Computed values

Q: What does DFT-PBEsol give for randomly placed Ag atoms on Ru sites in ruthenium (Ru) in P63/mmc, #194 (6.2 defects per 100 lattice sites)?
A: The shortest distance from Ag to the nearest Ag is 2.66 Å, the shortest distance from Ag to the nearest Ru is 2.64 Å and the shortest distance from Ru to the nearest Ru is 2.52 Å.